First-principles data

Task: estimate the r2SCAN and HSE06 result for AgTiMoO6 (space group P1) (remark: signs depend on the cell's orientation).
Answer: piezoelectric charge coefficient d11 0.4 pC/N, piezoelectric charge coefficient d12 -1.1 pC/N, piezoelectric charge coefficient d13 -0.3 pC/N, piezoelectric charge coefficient d14 0.1 pC/N, piezoelectric charge coefficient d15 -4.7 pC/N and piezoelectric charge coefficient d16 -3.0 pC/N

Q: What does PBEsol give for CrCoPt2 (space group P4/mmm)?
A: The 300 K current-weighted mean free path of conduction electrons is 60 nm and the net majority-spin polarisation of the electric current is -30 %.